Crystal; Symmetry; Method; Result
orthorhombic MgLi2Cl4; Cmmm; time-dependent LDA; energy of the dominant peak in the electron energy-loss spectrum from time-dependent DFT 19.5 eV
tetragonal Al2Ga2Ca; I4/mmm; PBEsol with the coupling to phonons; linear specific heat coefficient 6.08 mJ/(mol K²)
trigonal Ac2NaCsO4; P3m1; GGA-PBEsol; mean atomic volume 19.7 Å³ per atom
Ru3Rh3Sn2B; P-62m; GGA-PBE; "crystallographic density D_x 10.82 g/cm3; E_compound − E_competing phases 262 meV/atom; crystal binding energy relative to isolated atoms 5.63 eV per atom; electronic DOS g(E_F) 0.92 per eV per atom"